First-principles data

| crystal | symmetry | case | method | result |
|---|---|---|---|---|
| MnBiNO | P4/nmm | at 12 GPa | BLYP | net magnetic moment μ 0.5 μB per atom |
| SrPbHf2O6 | Imm2 | - | PBEsol | atomic volume 14 Å³ per atom |
| V10Cr | C2/m | - | r2SCAN+rVV10 | N(E) within ~0.4 eV of EF 1.465 states/eV per atom |
| CaPb2S3 | P-3m1 | - | OFR2 | formation enthalpy -1.2 eV atom⁻¹ |
| Cu4Zr2Te5S | Cm | +4.5% biaxial strain in the (001) plane, other dimensions held | evGW@r2SCAN | calculated band gap 0.9 eV |
| CuGaSeTe | R3m | - | rVV10 | atomic volume 25 Å³ per atom |
| BaCaNH | P6_3mc | uniaxially strained by +1.2% along [0001] | LDA | calculated minimum direct band gap 1.803 eV |
| Ca4CdPb2 | R-3m | - | PET-MAD-S 1.6 (machine-learned potential) | bulk elastic modulus 33 GPa |